* TcO3 (Pm-3m): DFT-LDA Poisson's ratio from the Hill-averaged bulk and shear moduli 0.279, isotropic aggregate VP 9.372 km/s, vt (polycrystal) 5.192 km/s, elastic Debye temperature θD 737.9 K
* SnO₂ (Pbcn), same cell size and shape as TiO₂: DFT-LDA harmonic mean of the directional hole effective masses 1.761 m_0
* Hg₃S₂Se (C2): PBE+D3 electron effective mass 0.54 m_0
* FeCl2 (C2/m), on the lattice of MnCl2: rSCAN calculated band gap 0.00 eV
* dolomite CaMgC2O6 (R-3), -2.4% biaxial strain in the (0001) plane: WC calculated direct band gap 5.405 eV
* HfPtS4 (P2/m), -1% biaxial strain in the (100) plane: PET-OMAD-S+D3(BJ) (machine-learned potential) (remark: without LO-TO splitting) highest phonon wavenumber at q = 0 (without LO–TO splitting) 358 cm-1
* CoRu2 (P-3m1), on the lattice of CoAl2: r2SCAN meta-GGA magnetization M 0.83 μ_B/atom
* MnSnN₂ (P3m1), biaxial ε∥ = +0.75%, (0001) plane: rev-vdW-DF2 strain component in the direction normal to (0001) -0.256 %
* Sr5V3Mn2O15 (P-3m1): PBE+U calculated gap between occupied and unoccupied bands at the sampled k-points (may overestimate the band gap, reported as 0 below 0.1 eV) 0.00 eV
* Sc₅AlN₆ (P-3m1): DFT (PBEsol) cell length a 3.118 Å, c-axis lattice parameter 15.21 Å, density 4.355 g/cm^3, average nearest-neighbor distance ⟨dNN⟩ 2.194 Å
* SbAs (R3m), +4.5% shear strain between [11-20] and [0001]: r2SCAN+D3(BJ) density of states within about 0.2 eV of the Fermi energy 0.071 states/eV per atom, strain energy Es 6.921 meV atom⁻¹, τ 1.930 GPa
* NiO (P4₂/mmc), +2% uniaxial deformation along [100]: DFT (PBEsol) lowest optical-branch frequency at the BZ center (negative for an imaginary mode) 212.3 cm-1
* 2H-GaP: DFT (PBEsol) harmonic mean of the directional hole effective masses 0.244 m_0; vs experimental value: GaP (zincblende, F-43m): hole mass = 0.5 m_e (300 K)
* Ba₄SbNbS₈ (C2/m), +2.4% uniaxial deformation along [010]: r2SCAN meta-GGA σ (uniaxial, tension positive) 2.128 GPa
* CsTlCl₂ (P-3m1): DFT (PBEsol) elastic Debye temperature θD 121.8 K
* VMo₃Ge₄Si₄ (Imm2), biaxial ε∥ = +2.4%, (001) plane: DFT (PBEsol) calculated band gap 0.00 eV